DFT results

K3NbO2S2 in Fmm2 / r²SCAN / atomic volume: 26.9 Å3/atom